Computed values

compound  space group  theory  wavelength of the reflectance dip [nm]  R_min at the reflectivity dip [%]
LaAuGa3  No. 119  r²SCAN  750  55
LaMgPtZn2  Imm2  r²SCAN  400  44
LaRhCN  No. 129  r²SCAN  620  32
HfZr4N6  No. 63  r²SCAN  560  15